DFT results

1. ordered Ba0.5Sr0.5TiO3 (space group R3m, no. 160): r2SCAN elastic shear modulus 62 GPa, elastic modulus 162 GPa